[rev-vdW-DF2//r2SCAN+rVV10] TiN(111), with a full layer of O in the places of the next N, and H on one O in three, carrying the product of O-H* + RuO4 → O* and (RuO4·H)*, reaction RuO3(OH)* + H2 → RuHO3* + H2O, in-plane cell area 0.93 nm² (remark: not checked against measurements; the reference surface relaxed to a lower form): energy of the adsorbed products relative to the separated reactants = -1.09 eV, net reaction energy with reactants and products at infinite separation = 0.11 eV, byproduct desorption energy, E_des = 1.20 eV
[RPBE + Boltzmann transport with electron-phonon scattering] L12 Ni₃Ge (remark: the same calculation in r2SCAN missed its lab check): ρph(295 K) = 41.2 micro-ohm cm, electron mean free path λ at 295 K, from the ρλ product and the phonon-limited resistivity = 7.14 nm
[optB88-vdW//rev-vdW-DF2] O₂ adsorbed on the (010) surface of ScSi with mixed Sc/Si termination (lattice parameters c < a < b) (remark: the same calculation in rev-vdW-DF2 missed its lab check; the program warned about an electronic state): adsorption energy (negative values indicate binding) = -4.17 eV, ΔEf [H₂O(g)/H₂(g) reference] = 0.60 eV
[transition-state theory on rev-vdW-DF2//r2SCAN+rVV10] amorphous Si₃N₄ with 4.3×10¹⁴ cm⁻² NH₂ and 4.3×10¹⁴ cm⁻² NH, reaction N-H* + Ru(EtCp)(dmpd) → N-Ru(dmpd)* + EtCpH (Ru(EtCp)(dmpd) = (2,4-dimethylpentadienyl)(ethylcyclopentadienyl)ruthenium) at a full inhibitor layer of acetic acid (bound by AcOH + NH2* → C2H3O2* + NH3; 4.3 per nm²), at a gas pressure of 10 Pa, in a 1.16 nm² simulation cell (remark: not checked against measurements; a spectator ligand has slipped on or left its metal; its edge-sharing tetrahedra may be unusually reactive; one patch of a glass that a learned potential made; the slab has a lower form; with estimated vibrations): lg(r_net / s⁻¹) per site, competing pathways excluded, T = 150 °C = -33.7, lg(r_net / s⁻¹) per site, competing pathways excluded, T = 250 °C = -27.7, lg(r_net / s⁻¹) per site, competing pathways excluded, T = 350 °C = -23.6
[transition-state theory on RPBE with r2SCAN+rVV10's prefactor] a single Ru adatom on two layers of pseudomorphic Pd on W(110) (remark: not checked against measurements; the adatom is metastable, as it's lower once it enters or rearranges the surface; the added element's arrangement is assumed; the prefactor is assumed, and may be tenfold off): rate constant kex(25 °C) per path for exchange with a surface atom = 18 s⁻¹, rate constant kex(100 °C) per path for exchange with a surface atom = 3300 s⁻¹, rate constant kex(250 °C) per path for exchange with a surface atom = 1.3e+06 s⁻¹, rate constant kex(400 °C) per path for exchange with a surface atom = 3.4e+07 s⁻¹
[DD-PBE0] N on O's site in amorphous In-Ga-Zn oxide (In:Ga:Zn = 2:2:1), at an O site originally bonded to Ga at 1.83 Å, Ga at 1.99 Å, In at 2.14 Å, Fermi level at the conduction band minimum, against ½N2 and ½O2 (remark: a learned potential made the glass; not checked against measurements, and a related check on crystals missed; one site in one model): defect formation energy, q = +1 = 6.27 eV, defect formation energy, q = -1 = 3.54 eV
[harmonic transition-state theory on optB88-vdW//rev-vdW-DF2] the reaction Al(C2H5)2F* → Al(C2H5)2* + F* on Al/Co-terminated CoAl(110) (remark: the same calculation in rev-vdW-DF2 missed its lab check on barriers; further bonds break past the saddle): log10 k_fwd (s⁻¹) at 200 °C = 6.3, log10 k_fwd (s⁻¹) at 300 °C = 7.5, log10 k_fwd (s⁻¹) at 400 °C = 8.4, log10 of the reverse rate constant in s⁻¹ at 300 °C, per site at unit coverages = 12.4, log10 of the fraction of gas-phase collisions with the surface that lead to reaction at 300 °C = 0.0
[DFT (r2SCAN)] one K atom inserted into a silicon-rich a-SiN:H network containing 13% hydrogen, q = +1, mean over supercells (remark: the glass is a bond-switching model): total magnetisation at the diffusion saddle point = 0 μ_B, K nearest-neighbor distance at the top of the migration barrier = 2.17 Å, strain energy of the glass at the transition state of migration = 4.28 eV